First-principles data

Compound & Symmetry & System & Theory & Remark & Result & expt. \\
\hline
GeCO₄ & #216 & - & LAK & - & volume 15.2 Å³/atom & - \\
NbWS2Se2 & P3m1 & - & PBE+D3(BJ) & - & formation energy -0.86 eV/atom & - \\
Au & #225 & - & rSCAN & - & density of states within about 0.2 eV of the Fermi level 0.270 states/eV per atom; mean Fermi velocity 14.27 10⁵ m/s; shear modulus (Hill average) 20.89 GPa; Young's modulus (Hill average) 59.99 GPa; elastic constant C11 171.7 GPa; elastic constant C12 147.3 GPa & shear modulus = 27 GPa (approximate value), Young's modulus = 78.5 GPa (fcc), C11 = 186 GPa (single crystal, 298 K, adiabatic), C12 = 163 GPa (fcc, 298 K) \\
ZrSn₂Se₃Te₃ & #156 & - & r2SCAN+rVV10 & - & density of states within about 0.2 eV of the Fermi level 0.249 states/eV per atom & - \\
Al₂InGa₂N₅ & #160 & -1% biaxial strain in the (0001) plane & DFT-PBE & - & energy relative to the unstrained cell 3.372 meV/atom; mean in-plane stress, positive in tension -5.608 GPa & - \\
Cd₂SnMgS₄ & #12 & at 12 GPa & DFT-r2SCAN & - & volume 18.3 Å³/atom & - \\
SbVSe₄ & #187 & - & MS2 & - & magnetic moment 0.17 μB/atom & - \\
trigonal Se & #154 & -1% biaxial strain in the (11-20) plane & PBE+D3(BJ) & doubtful & static dielectric constant 26.3 & unstrained Se (trigonal, P3121): static permittivity = 8.5 \\
V₂Cu₂MnO₈ & #2 & - & PBE+U & - & magnetic moment 0.00 μB/atom & - \\
PbTiO2Te & I4mm & - & MACE-MPA-0 (machine-learned potential) & doubtful: it relaxed to a cell whose proportions differ from the given one's by over 8%; without LO-TO splitting & highest zone-center phonon 483 cm-1 & - \\
NbTaMgO₆ & #113 & +3% biaxial strain in the (100) plane, other dimensions held & DFT-r2SCAN & - & hole mass (harmonic mean over directions) 2.108 m_e & - \\
Co₃Rh & #187 & +2.4% uniaxial strain along [0001] & PET-OMat-S (machine-learned potential) & - & volume 12.0 Å³/atom & - \\